First-principles data

[vdW-DF2] 1,3-dimethylimidazol-2-ylidene adsorbed on TiN(111), with a full layer of O in the places of the next N, and H on one O in three, coverage 1.08 per nm², reacted: C5H9N2 (with H from the surface, unbound) (remark: an idealized termination): shortest bond length between an C atom of the adsorbate and an H atom of the surface = 1.07 Å